HSE06 hybrid DFT run on KSrMg2CoFe7O16 (space group P1) finished: D_calc = 4.22 g/cm³, formation energy with respect to competing phases = 55 meV per atom
r2SCAN+rVV10 run on BiGaZrO5 (space group C2, No. 5) finished: D_calc = 7.28 g/cm³, formation energy with respect to competing phases = 15 meV per atom, cohesive energy = 5.74 eV per atom
r2SCAN+rVV10 run on SnGeSe2 (space group Pmc21, No. 26) finished: D_calc = 5.73 g/cm³, formation energy with respect to competing phases = 21 meV per atom, cohesive energy = 3.57 eV per atom
r2SCAN meta-GGA run on LaAu3Zn5 (space group P4mm, No. 99) finished: D_calc = 10.74 g/cm³, formation energy with respect to competing phases = 65 meV per atom, cohesive energy = 2.80 eV per atom, total DOS at the Fermi energy = 0.36 per eV per atom
r2SCAN+U run on Ni6V2O11 (space group P-3) finished: D_calc = 4.66 g/cm³, formation energy with respect to competing phases = 172 meV per atom
r2SCAN+U run on FePtInO5 (space group Cc) finished: D_calc = 8.37 g/cm³, formation energy with respect to competing phases = 162 meV per atom
r2SCAN+U run on MnIr2O5 (space group Cc, No. 9) finished: D_calc = 10.13 g/cm³, formation energy with respect to competing phases = 147 meV per atom, total DOS at the Fermi energy = 0.33 per eV per atom
r2SCAN meta-GGA run on B44C3 (space group P1) finished: D_calc = 2.50 g/cm³, formation energy with respect to competing phases = 62 meV per atom, cohesive energy = 6.27 eV per atom
r2SCAN meta-GGA run on Sc3AlN4 (space group R-3m) finished: D_calc = 4.27 g/cm³, formation energy with respect to competing phases = 110 meV per atom, cohesive energy = 6.29 eV per atom
r2SCAN meta-GGA run on Ga2TaO3 (space group P1, No. 1) finished: D_calc = 7.35 g/cm³, formation energy with respect to competing phases = 55 meV per atom, cohesive energy = 5.74 eV per atom, total DOS at the Fermi energy = 0.09 per eV per atom
r2SCAN meta-GGA run on TiBN2 (space group Pmc21) finished: D_calc = 4.13 g/cm³, formation energy with respect to competing phases = 373 meV per atom, cohesive energy = 6.40 eV per atom, total DOS at the Fermi energy = 0.14 per eV per atom
r2SCAN+rVV10 run on FeInIrS5 (space group P2/m, No. 10) finished: D_calc = 5.65 g/cm³, formation energy with respect to competing phases = 69 meV per atom, cohesive energy = 4.37 eV per atom
r2SCAN+rVV10 run on RbMnP (space group P4/nmm, No. 129) finished: D_calc = 3.94 g/cm³, formation energy with respect to competing phases = -106 meV per atom, cohesive energy = 3.27 eV per atom
r2SCAN+U+rVV10 run on LaVF7 (space group Pmmn) finished: D_calc = 5.08 g/cm³, formation energy with respect to competing phases = 28 meV per atom
r2SCAN+rVV10 run on TiSiOF6 (space group R3c) finished: D_calc = 2.68 g/cm³, formation energy with respect to competing phases = 33 meV per atom, cohesive energy = 5.45 eV per atom
r2SCAN meta-GGA run on NiGe6 (space group R-3m, No. 166) finished: D_calc = 6.06 g/cm³, formation energy with respect to competing phases = 313 meV per atom, cohesive energy = 3.75 eV per atom, total DOS at the Fermi energy = 0.38 per eV per atom